Calculated properties

DFT-HSE06 run on MgGeAl2In2Se8 (Cm), at the lattice parameters of MgGeAl2In2S8 finished: calculated band gap = 0.0 eV
DFT-PBEsol run on ZrY2O2 (I4/mmm), at the lattice parameters of La2ZrO2 finished: calculated band gap = 0.0 eV
DD-r2SCANH run on MgZnS2 (P-4m2) finished: calculated band gap = 4.6 eV
M05-2X run on C13H17Cl2N5O2Pt (P-1) finished: calculated band gap = 5.8 eV
DFT (LDA) run on RuO4 (C2/c) finished: calculated band gap = 2.7 eV
DFT-HSE06 run on VNbTa2O10 (Cm) finished: calculated band gap = 2.5 eV
HSEsol run on Ni9Co2Fe (P4/mmm), at a pressure of 2 GPa finished: calculated band gap = 0.0 eV
DFT-r2SCAN run on Hf4O4TeS3 (I4mm) finished: calculated band gap = 1.7 eV